According to r2SCAN meta-GGA, CuCr4SnSe8 (F-43m) has a calculated VBM–CBM gap of 0.00 eV.
At the HSE06 hybrid DFT level, YCrF7 (P21/c) shows a calculated VBM–CBM gap of 3.07 eV.
According to HSE06 hybrid DFT, TlAg3S2 (Pbcn) has a calculated VBM–CBM gap of 1.41 eV.
At the HSE06 hybrid DFT level, NdZnB5O10 (P2_1/c) (remark: 4f levels left out) shows a calculated VBM–CBM gap of 7.22 eV.
According to HSE06 hybrid DFT, Mn2GeSe4 (I-42m) has a calculated VBM–CBM gap of 2.41 eV.
At the HSE06 hybrid DFT level, the sodium magnesium vanadium fluoride NaMg2VF8 (Cmmm) shows a calculated VBM–CBM gap of 3.60 eV.
At the HSE06 hybrid DFT level, the titanium cobalt rhodium arsenide Ti2CoRhAs2 (Pm) shows a calculated VBM–CBM gap of 1.31 eV.
According to HSE06 hybrid DFT, BiAlSbO6 (P-31c) has a calculated VBM–CBM gap of 0.00 eV.